First-principles data

Rb2LaBiS4 (P2/m), Ca substituting for La, 1 in 4 by HSE06 -> theoretical widest DOS gap near the Fermi level E$_F$ 2.492 eV, theoretical HOMO-LUMO energy gap ΔE$_{HL}$ 0.000 eV
orthorhombic Sr$_2$BaO$_3$ (Immm, No. 71), Ca$_{\mathrm{Ba}}$, 20% Ca by HSE06 -> theoretical widest DOS gap near the Fermi level E$_F$ 4.154 eV, theoretical HOMO-LUMO energy gap ΔE$_{HL}$ 4.154 eV
orthorhombic EuBrI (Pnma, No. 62), neutral I$_{\mathrm{i}}$, 24-atom cell by HISS (remark: doubtful: the cell, or its vacuum, may be too small for this result) -> theoretical widest DOS gap near the Fermi level E$_F$ 2.929 eV, theoretical HOMO-LUMO energy gap ΔE$_{HL}$ 0.169 eV
hexagonal CdBaOSe (P6$_3$mc, No. 186), In$_{\mathrm{Cd}}$, 1 in 8 by HSE06 (remark: doubtful: the k-mesh, or the interpolation on it, may be too coarse) -> theoretical widest DOS gap near the Fermi level E$_F$ 1.768 eV